amorphous InGaZnO₄ quenched at 270 K/ps, O atom (bonded to 2 Ga and 1 Zn; 2.74 Å from the defect) at an O vacancy holding one H (charge -1; as H on metal; the missing O was bonded to 1 In, 1 Ga and 1 Zn; nearest metals Zn at 1.5 Å, Ga at 2.0 Å, In at 2.8 Å, In at 3.2 Å and Ga at 3.3 Å) by LAK on r2SCAN geometries (remark: such values missed their lab check; a learned potential made the glass; it may ionize in a larger cell; metals trap two of the electrons, and in HSE06 such forms are almost never as stable as charge +1) => ¹⁷O QCC (C_Q) 5.68 MHz